At the PBE0-1/3 level, Al$_{6}$As$_{5}$Sb (P3m1) (+3% biaxial strain in the (0001) plane) shows a theoretical electronic band gap of 2.56 eV.